Calculated properties

## BaNdCuO5B (#100)
r2SCAN+U results
magnitude of the Cu quadrupole coupling constant: 54.3 MHz
Cu NQR frequency ν_NQR (highest line): 27.2 MHz
principal EFG component V_zz at the B site: 2.76 ×10²¹ V/m²
asymmetry parameter η of the B EFG tensor: 0.04
magnitude of the B quadrupole coupling constant: 2.71 MHz
B NQR frequency ν_NQR (highest line): 1.36 MHz

## UCu2Sr2S5 (#12)
DFT (r2SCAN) results
magnitude of the Cu quadrupole coupling constant: 11.8 MHz
Cu NQR frequency ν_NQR (highest line): 6.09 MHz